crystal & symmetry & method & remark & enthalpy of mixing ΔH$_{mix}$ from the R3m end members K$_{2}$SBr$_{3}$I$_{3}$ and Cs$_{2}$SBr$_{3}$I$_{3}$ [meV per atom] \\
\hline
rhombohedral CsKSBr$_{3}$I$_{3}$ & No. 160 & DFT-PBEsol & doubtful: the cell and its end members may not have kept one structure & 2.013 \\